compound & system & functional & remark & segregation energy from a substitutional site in bulk Ru (negative if bound) [eV] \\
\hline
Ti at the [1-100](11-24) STGB in hcp Ru (tilt axis [1-100], boundary plane (11-24)) & solute on the Ru site 1.2 Å away from the interface plane, boundary area of 0.65 nm² per solute atom & r2SCAN & this method missed its lab check & -0.27 \\